First-principles data

Calculations on a-Si0.62Mg0.17Y0.11Al0.1O0.593N0.755 with r²SCAN+rVV10 (remark: a learned potential made the glass; this method failed its lab check; its conductivities tend to be low) yield a κAF(600 K) of 1.34 W/m-K.